| crystal | case | functional | remark | As 3d5/2 core-electron binding energy (CEBE) from E_F on a scale anchored to one measured line [eV] |
|---|---|---|---|---|
| Mo(110), with half a layer of O in threefold hollows (2×1) | As atom (bonded to 3 H, and to Mo of the surface) of intact adsorbed AsH3, coverage 0.89 per nm² | r2SCAN ΔSCF on r2SCAN+rVV10 geometries | its lab check passed, but had no case like this; its calibration, in a metal, may not carry over; at best metastable, as a reacted form is lower | 42.62 |